DFT results

formula, symmetry, system, theory, atomic volume [A^3/atom]
VZrSr2O6, P4/mmm, -, GGA-PBE, 13.0
Si3CO8, C2, +1.5% biaxial strain in the (001) plane, MACE-MPA-0 (machine-learned potential), 12.7